Calculated properties

- MgZnS2 [P-4m2], (001)-plane biaxial strain: +1%: DFT (r2SCAN) ε⊥ (normal to the (001) plane) -1.331 %